Simulation summary

| Compound | Symmetry | Case | Theory | Remark | Result |
|---|---|---|---|---|---|
| m-HfO2(010) with TiN(001) top and bottom electrodes and 7.5 additional O atoms per nm² | - | O vacancy (4.4 Å into the monoclinic HfO2(010) from the electrode's outer plane; nearest its centre are O at 2.0 Å, O at 2.1 Å and Hf at 2.2 Å) in a stack | PBEsol on r2SCAN geometries | atoms' shifts narrowly missed their lab check; one small model of the interface | defect-induced initial-state ΔE_B(O 1s) for one atom at a distance of 2.0 Å from the defect center 0.74 eV; defect-induced initial-state ΔE_B(O 1s) for one atom at a distance of 2.1 Å from the defect center 0.20 eV; defect-induced initial-state ΔE_B(Hf 4f) for one atom at a distance of 2.2 Å from the defect center 0.51 eV; initial-state Hf 4f BE shift due to the defect for the atom with the lower of 2 distinct values 2.3 Å from its center -0.03 eV; defect-induced Hf 4f XPS binding energy shift in the initial-state approximation for the one atom of the higher-valued of 2 types located 2.3 Å from the center of the defect 0.15 eV; initial-state O 1s BE shift due to the defect for the atom with the lower of 2 distinct values 2.5 Å from its center 0.11 eV |
| monoclinic hafnium oxide | - | sulfur atom occupying an oxygen lattice site (SO), O site, CN = 3 (Hf), d_avg = 2.08 Å, M = 1 μB (q = +5), 0 μB (q = +4) | hybrid DFT (HSE06) | it has rearranged away from the named sites; one charge is never the lowest (negative U); the same atoms are lower as another defect; an unsure charge correction | configuration coordinate displacement ΔQ for the +5/+4 transition 4.30 amu^½ Å; maximum displacement of any atom between the q = +5 and q = +4 geometries 0.33 Å |
| otherwise pristine 2×1-reconstructed silicon (001) surface | - | band of the Si-H stretch of SiH bonded to three Si (one mode per cell) at the reacting site before the step Cl* + H* → HCl(g) (at the two atoms of one dimer (Si-Cl and Si-H)), simulation cell of 2.4 nm² | DFT (PBEsol) | not checked against measurements | IR intensity per cell with the field normal to the surface 9.3 km/mol |
| H2S on an initially clean (110) surface of GaSb | - | molecular adsorbate, areal density 0.63 nm⁻² | r2SCAN+rVV10 | this method missed its lab check | E_ads (negative for stable adsorption) -0.78 eV |
| (Mg, V)-codoped AlN in the rocksalt structure (4.17% and 2.08% of cation sites, respectively) | - | σ = 0, single SQS configuration, Al45Mg2VN48 | r2SCAN+rVV10 | - | volume per cation site 16.59 Å³ |
| gas-phase dissociative ionization e⁻ + ZnMe(OPh) → Zn(OPh) + CH3⁺ + 2 e⁻ | - | - | r2SCAN-D4//ωB97X-D3(BJ) | not checked against measurements | thermochemical threshold E_th(0 K) 13.18 eV |
| first transition state in the aqueous cleavage of the Si-O bond of Si(OH)3-OCH3 (a cluster model of deposited SiO2) by OH⁻ | - | 3 further explicit waters, etchant at 1 mol/L, associative path; at this point: Si-O forms | B3LYP-D4/C-PCM | - | d(Si–O) for the bond to the leaving group 1.674 Å; imag. freq. (abs. value) 177 cm-1; Si-O distance (forming bond) 2.387 Å; bond angle between the attacking and departing groups 175 ° |
| Co solute at the (20-21)[1-210] STGB in hcp Ru | - | dopant on Ru site, 1.39 dopant atoms/nm² | DFT (PBEsol) | the functionals differ on the solute's moment | m_Co, magnetic moment of the Co solute 0.00 Bohr magnetons |
| free-standing single layer of 1T-PtSe2 with one adsorbed palladium atom | - | - | r2SCAN+rVV10 | such values missed their lab check | charge-state transition level (+1/0) referenced to the VBM 0.06 eV; charge-state transition level (+1/0) under the CBM 1.51 eV; defect level ε(+1/0) with respect to the vacuum level -5.89 eV; charge-state transition level (0/-1) referenced to the VBM 1.72 eV; charge-state transition level (0/-1) under the CBM -0.15 eV; defect level ε(0/-1) with respect to the vacuum level -4.23 eV |
| one Zn atom on free-standing monolayer 1H-MoSe2 with two neighbouring empty Se columns | - | - | RPBE on r2SCAN+rVV10 geometries | the same calculation in r2SCAN+rVV10 missed its lab check | maximum binding energy over all sites, relative to the free atom (positive = bound) 0.72 eV; E_TS − E_free atom for penetration through the sheet -0.07 eV; relative energy of the deepest site (zero: adatom on pristine sheet) -0.86 eV; transition-state energy for passing through the sheet, relative to an adatom on the pristine sheet -0.21 eV |
| tetragonal PbZr0.5Ti0.5O3(001) film (space group P4mm) between two short-circuited SrO-terminated SrIrO3(001) electrodes | - | 17 cation planes thick, ending in (Zr,Ti)O2, ordered alloy, cubic perovskite SrIrO3 strained to fit the film, abrupt single-domain model, at the interface that the polarization points toward | r2SCAN+rVV10 | not checked against measurements | surface density of contacts between the film's Ti and the electrode's Sr 12.6 per nm²; shortest Ti(film)–Sr(electrode) distance 3.55 Å; average Ti(film)–Sr(electrode) bond length 3.55 Å; surface density of contacts between the film's Zr and the electrode's Sr 12.6 per nm²; shortest Zr(film)–Sr(electrode) distance 3.61 Å; average Zr(film)–Sr(electrode) bond length 3.61 Å |
| Al(CH3)2Br(ads) → Al(CH3)2(ads) + Br(ads) on Al-terminated Al3Ta(110) | - | - | harmonic transition-state theory on rev-vdW-DF2 | this method missed its lab check on barriers | log₁₀ of the forward rate constant k_f (s⁻¹) at 200 °C 8.2; log₁₀ of the forward rate constant k_f (s⁻¹) at 300 °C 8.9; log₁₀ of the forward rate constant k_f (s⁻¹) at 400 °C 9.4; log10 of the reverse rate constant in s⁻¹ at 300 °C, per site at unit coverages 11.0; base-10 logarithm of the reactive sticking coefficient at 300 °C 0.0 |
| clean Cu(111) | - | reaction [CH3S]* + HfCl4 → Cl* + [CH3S]HfCl3 at a full inhibitor layer of methanethiol (bound by MeSH → CH3S* + ½ H2; 6.1 per nm²), supercell area of 1.48 nm² | optB88-vdW//r2SCAN+rVV10 | not checked against measurements; from a constrained structure, not a true saddle | apparent activation energy relative to the separated reactants -0.34 eV; E_a from the adsorbed state 0.55 eV |
| a-In-Ga-O (cation ratio In:Ga = 1:1) | - | O atom (neighbours Ga at 1.92 Å (which has 4 O), In at 2.12 Å (5 O), In at 2.15 Å (5 O); 2.53 Å from the defect) at an O vacancy (charge 0; the missing O was bonded to 3 Ga; nearest metals Ga at 1.5 Å, Ga at 1.7 Å, Ga at 2.5 Å, In at 3.0 Å and Ga at 3.3 Å), 1 eV broadening, energies calibrated against the measured ZnO peak | r2SCAN with a full core hole | not checked against measurements; a learned potential made the glass | O K-edge absorption intensity at the top of peak 1 of 4 (as a cross section) 1.01 Mb; X-ray absorption cross-section σ at the 2nd of 4 O K-edge peaks 0.54 Mb; O K-edge XANES peak cross-section (peak 3 of 4) 0.73 Mb; O K-edge absorption cross section at the 4th of 4 peaks 0.63 Mb |
| lutetium ruthenium boride (LuRuB4) | Pbam, No. 55 | relaxed using the r2SCAN functional, c the shortest axis and b the longest | LAK | - | ballistic-limit conductance per cross-sectional area, current crossing the (111) plane 0.234 ×10¹⁵ S/m² |
| reaction cod* + O* → cyclo[CH2CH2CHCHCH2CHCHCH]* + OH* on Rh(111) | - | cod: 1,5-cyclooctadiene | r2SCAN+rVV10//rev-vdW-DF2 | the same calculation in rev-vdW-DF2 missed its lab check; the slab's lower magnetic state isn't used | E_a relative to separately adsorbed reactants 1.09 eV |